Computed values

Q: What does r2SCAN+rVV10 give for InGa2Te3 (C2/m)?
A: The C46 is 8.8 GPa.

Q: What does r²SCAN give for Sc4NTe3 (Cmmm)?
A: The C44 is 51.4 GPa, the C55 is 62.6 GPa and the C66 is 46.1 GPa.

Task: estimate the r2SCAN+rVV10 result for Rb2YBiSe4 (P2/m).
Answer: C11 76.4 GPa, C12 20.6 GPa, C13 25.6 GPa, C22 74.6 GPa, C23 24.9 GPa and C33 64.9 GPa

Q: What does r²SCAN give for Fe2Pd6Zn (Fmmm)?
A: The C44 is 87.0 GPa, the C55 is 51.9 GPa and the C66 is 86.6 GPa.

Task: estimate the r2SCAN+rVV10 result for BaErCuSe3 (Cmcm).
Answer: C44 16.3 GPa, C55 32.2 GPa and C66 44.8 GPa

Q: What does r²SCAN give for Ba2BiPdO6 (C2/m)?
A: The C11 is 115 GPa, the C12 is 63.5 GPa, the C13 is 58.3 GPa, the C22 is 184 GPa, the C23 is 89.8 GPa and the C33 is 212 GPa.

Task: estimate the r2SCAN+rVV10 result for Zr2Te3 (P21/m).
Answer: C46 8.7 GPa

Task: estimate the r²SCAN result for Bi2(SeO4)(TeO3)2 (C2/c).
Answer: C44 27.1 GPa, C55 28.3 GPa, C66 15.1 GPa, C15 2.2 GPa, C25 -6.0 GPa and C35 5.9 GPa

Q: What does r²SCAN give for Ag2ZnGa (Imm2)?
A: The C11 is 135 GPa, the C12 is 73.7 GPa, the C13 is 71.9 GPa, the C22 is 162 GPa, the C23 is 73.2 GPa and the C33 is 136 GPa.

Task: estimate the r²SCAN result for HfTiRh4Zn2 (P4/mmm).
Answer: C11 331 GPa, C12 128 GPa, C13 160 GPa, C33 301 GPa, C44 103 GPa and C66 75.6 GPa

Q: What does r²SCAN give for Pd5Te (C2/m)?
A: The C46 is 15.0 GPa.

Task: estimate the r2SCAN+U result for quadruple perovskite GdCu3Mn4O12.
Answer: C11 353 GPa, C12 151 GPa and C44 112 GPa

Q: What does r²SCAN give for Sr3In3Ga2 (Cmcm)?
A: The C11 is 71.9 GPa, the C12 is 24.1 GPa, the C13 is 28.3 GPa, the C22 is 74.0 GPa, the C23 is 15.1 GPa and the C33 is 74.2 GPa.

Q: What does r²SCAN give for CuSi3P4 (Fmm2)?
A: The C44 is 76.7 GPa, the C55 is 61.1 GPa and the C66 is 44.2 GPa.

Task: estimate the r²SCAN result for murashkoite (FeP).
Answer: C44 165 GPa, C55 156 GPa and C66 153 GPa

Task: estimate the r2SCAN+rVV10 result for C16H12N2O (P1).
Answer: C11 15.2 GPa, C12 6.8 GPa, C13 8.9 GPa, C22 18.0 GPa, C23 7.6 GPa and C33 14.5 GPa